Calculated properties

derived from the RPA on formation and cohesion (on PBEsol's orbitals) gives Ca1 Li2 Mg1 N2 [P2_1/m] an E_form(RPA) normalised by the number of N atoms of -2.05 eV.
derived from the RPA on formation and cohesion (on PBEsol's orbitals) predicts that Be2 N3 P1 [Cmc2_1] has an E_form(RPA) normalised by the number of N atoms of -2.09 eV.
derived from the RPA on formation and cohesion (on PBEsol's orbitals) predicts that Be1 Ca1 N3 V1 [Cc] has an E_form(RPA) normalised by the number of N atoms of -2.03 eV.
derived from the RPA on formation and cohesion (on PBEsol's orbitals) gives Li3N [P6/mmm] an E_form(RPA) normalised by the number of N atoms of -1.72 eV.
derived from the RPA on formation and cohesion (on PBEsol's orbitals) predicts that Be2 N3 Nb1 [C2/c] has an E_form(RPA) normalised by the number of N atoms of -1.94 eV.
derived from the RPA on formation and cohesion (on PBEsol's orbitals) gives Be1 N1 Na1 [Cmce] an E_form(RPA) normalised by the number of N atoms of -2.11 eV.
derived from the RPA on formation and cohesion (on PBEsol's orbitals) predicts that B2 Ca5 Mg1 N6 [Cmmm] has an E_form(RPA) normalised by the number of N atoms of -2.52 eV.
derived from the RPA on formation and cohesion (on PBEsol's orbitals) predicts that Cs1 N2 V1 [Fd-3m] has an E_form(RPA) normalised by the number of N atoms of -1.44 eV.